Computed values

At the r2SCAN+D3 level, iodine (I4/mmm) shows a site magnetic moment (max.) of 0.13 μ_B, a saturation magnetization of 0.05 T, a magnitude of the spin polarization at the Fermi level of 63 % and an energy advantage of parallel spin alignment over the best alternative arrangement of 2 meV per magnetic atom. According to r²SCAN, orthorhombic Ca₃Mn₂O₇ (Cmc2₁) has a site magnetic moment (max.) of 2.40 μ_B, a saturation magnetization of 0.00 T and an energy advantage of parallel spin alignment over the best alternative arrangement of -42 meV per magnetic atom. At the r2SCAN+U level, F₇Fe₂Na₂ (Imma) shows a site magnetic moment (max.) of 4.07 μ_B, a saturation magnetization of 0.08 T and an energy advantage of parallel spin alignment over the best alternative arrangement of -35 meV per magnetic atom. When F7Fe2Na2 (weberite) is measured, the saturation moment per atom is 0.0682 μB (4.2 K). At the r²SCAN level, BFe₂Rh (Cmcm) (remark: the magnetic order is undecided) shows a site magnetic moment (max.) of 3.05 μ_B, a saturation magnetization of 0.00 T, a magnitude of the spin polarization at the Fermi level of 0.0 % and an energy advantage of parallel spin alignment over the best alternative arrangement of -1 meV per magnetic atom.